Calculated properties

formula, space group, case, method, N(E) within ~0.4 eV of E_F [states/eV per atom]
BiAg₃Te₄, No. 12, "Sb replacing Te (next to 4 Ag and 2 Bi), 1 out of 12", HISS, 0.360